Simulation summary

trigonal ScCo3Al2 in P-3m1
functional: r²SCAN
total magnetic moment per atom: 0.00 Bohr magnetons per atom

CuMn2V3(PO4)6 in P1
functional: HSE
remark: the magnetic order is undecided
total magnetic moment per atom: 0.00 Bohr magnetons per atom